Formula & Symmetry & Functional & Result \\
\hline
Ag$_3$TaTe$_4$ & P-43m, no. 215 & r²SCAN+rVV10 & average volume per atom 32.2 Å³/atom \\
Ca$_2$Mg$_3$ZnAs$_2$P$_2$ & Pm, no. 6 & DFT (r2SCAN) & magnetic moment 0.00 μB per atom \\